{"formula": "polar o-phase (Pca21) ZrO2 (111) layer between two grounded Ni (111) contacts", "case": "sharp-interface monodomain model, 6 cation planes, fcc Ni strained to the film's in-plane cell, cubic fluorite reference for P", "xc": "LDA on r2SCAN+rVV10 geometries", "remark": "the same calculation in r2SCAN+rVV10 missed its lab check; includes any change in the interface's bonding", "change in the electron barrier on polarization switching (pointing away from the electrode minus toward it) [eV]": -0.03}
{"formula": "(0001)-oriented wurtzite Al0.67Sc0.33N between shorted (111)-oriented platinum electrodes", "case": "8 cation planes thick, ordered alloy with zigzag chains of the rarer cation, fcc Pt strained to fit the film, abrupt single-domain model, with 1/3 N removed and 1/3 O added for each outermost cation at its top interface, at the top electrode", "xc": "PBEsol with a finer k-mesh on r2SCAN+rVV10 geometries", "remark": "the same calculation in r2SCAN+rVV10 missed its lab check; includes any change in the interface's bonding", "change in the electron barrier on polarization switching (pointing away from the electrode minus toward it) [eV]": 0.51}